| Formula | Symmetry | System | Functional | Result |
|---|---|---|---|---|
| rock-salt LaTe | Fm-3m | - | r²SCAN | net spin moment 0.00 μ_B/atom |
| rubidium chromium oxide (RbCrO2) | R-3m, #166 | - | r²SCAN | computed minimum direct energy gap 2.69 eV |
| chromium oxide (CrO) | C2/m, #12 | start: HSE06 | DFT (HSE06) | HSE06 band gap before the G0W0 quasiparticle correction 3.28 eV |
| Ca4P2Te | R-3m, #166 | - | HSE06 | net spin moment 0.00 μ_B/atom |